formula & symmetry & system & theory & largest phase-matched effective d at 1550 nm [pm/V] & phase-matched d²/n³ at 1550 nm [pm²/V²] & powder's d at 1550 nm [pm/V] & largest d for like polarisations at 1550 nm [pm/V] \\
\hline
ZnAu$_{2}$Br$_{4}$ & Ima2 & wavelength: 1550 & at 1550 nm, r2SCAN carried to HSE06's gap by Miller's rule & 1.49 & 0.30 & 2.08 & 3.05 \\
LiCdBS$_{3}$ & P1 & wavelength: 1550 & at 1550 nm, r2SCAN carried to HSE06's gap by Miller's rule & 15.60 & 23.83 & 11.37 & 18.43 \\